With GGA-PBE, we obtain for TiNbO2 in R-3m a bulk modulus of 224 GPa.

Calculations on Cs2GaAlS4 in C2 with GGA-PBE yield a volume of 33 Å³ per atom.